Simulation summary

Crystal, Space group, System, Method, Result
MnC18N5H16O4, P-1, -, PBEsol+DMFT, computed band gap 2.1 eV
WV3S4Se2Te2, P3m1, on the lattice of WMo3S4Se2Te2, rev-vdW-DF2, electronic DOS in a window of about ±0.4 eV centered on the Fermi energy 0.523 states/eV per atom; electron spin polarization in an energy window around E_F -15.71 %; maximum site-projected spin moment 0.867 μ_B